Calculated properties

| compound | symmetry | case | theory | result |
|---|---|---|---|---|
| NiZnLa2S6 | P21 | - | r2SCAN+rVV10 | net magnetization 0.00 μ_B/atom |
| Pb5NiHo | I4/mcm | - | r²SCAN | calculated density 11.41 g/cm³; decomposition energy ΔEd (compound minus competing phases) 106 meV atom⁻¹; DOS at EF 0.56 per eV per atom |
| MnReTa2 | Fm-3m | - | r²SCAN | calculated density 16.38 g/cm³; decomposition energy ΔEd (compound minus competing phases) 29 meV atom⁻¹; cohesive energy 6.96 eV per atom; DOS at EF 0.22 per eV per atom |
| TaHf2MnN5 | Cmcm | - | r²SCAN | theoretical E_gap 0.00 eV |
| InFe16Ti4Hf3 (210) | P-43m | - | r²SCAN | E_surf 2.55 J/m^2 |
| BaZn4O5 | Pmn21 | - | r²SCAN | ΔHf -1.86 eV per atom |
| wurtzite BeSe | P63mc | - | r2SCAN+rVV10 | volume per atom 17.1 Å^3/atom |
| UGd2O6 | P-3m1 | - | r²SCAN | ΔHf -3.66 eV per atom |
| Ni2Y2O5 | Cmcm | - | r2SCAN+U | calculated density 5.93 g/cm³; decomposition energy ΔEd (compound minus competing phases) 147 meV atom⁻¹ |
| NbTi3As5 | R3m | - | r2SCAN+rVV10 | ΔHf -0.83 eV per atom |
| B6Sb | P-3m1 | - | r2SCAN+rVV10 | calculated density 3.99 g/cm³; cohesive energy 5.66 eV per atom |
| Cu5Te2 | R-3m | spin-unpolarized | r2SCAN+rVV10 | ΔHf -0.03 eV per atom |
| TaNb2O8 | P-1 | - | r²SCAN | average voltage vs. Li down to 0.05 V 1.03 V; lithium storage capacity with a lower cutoff voltage of 0.05 V 867 mAh/g; ΔV/V0 after Li uptake to a lower cutoff of 0.05 V 67 % |
| La2ScNiPt2C4 | Cmcm | - | r²SCAN | volume per atom 15.8 Å^3/atom |
| VHfO3 | Pnma | double counting: following, bands: r2scan, kelvin: 600 | r2SCAN+DMFT at 600 K | magnetic-ion character at the poorer band edge in DMFT, set to 0 if gapless or if a wide band determines the gap 36 % |
| MoSe | C2/m | - | r²SCAN | calculated density 7.13 g/cm³; decomposition energy ΔEd (compound minus competing phases) 46 meV atom⁻¹; cohesive energy 4.59 eV per atom; DOS at EF 0.08 per eV per atom |
| CuWSi2 | P4/mmm | - | r²SCAN | volume per atom 13.2 Å^3/atom |
| Ge2S4F | C2 | - | r2SCAN+rVV10 | calculated density 3.04 g/cm³; decomposition energy ΔEd (compound minus competing phases) 34 meV atom⁻¹; cohesive energy 3.77 eV per atom |
| Ti2MnNiSi2 | Pmn21 | - | r2SCAN+rVV10 | modulus of rigidity (G) 102 GPa; elastic modulus 252 GPa |
| In3Sr2N2 | P21/m | - | r²SCAN | calculated density 5.80 g/cm³; decomposition energy ΔEd (compound minus competing phases) 122 meV atom⁻¹; cohesive energy 3.36 eV per atom; DOS at EF 0.31 per eV per atom |
| V2Ta4Sr7O21 | P1 | - | r²SCAN | ΔHf -3.23 eV per atom |
| Rh40Be19Si21 | P4/mmm | - | r²SCAN | calculated density 8.73 g/cm³; decomposition energy ΔEd (compound minus competing phases) 25 meV atom⁻¹; cohesive energy 5.68 eV per atom; DOS at EF 0.24 per eV per atom |
| TaSb | Pnma | - | r²SCAN | net magnetization 0.00 μ_B/atom |
| Pt2TiSc | Pmm2 | - | r²SCAN | ΔHf -1.16 eV per atom |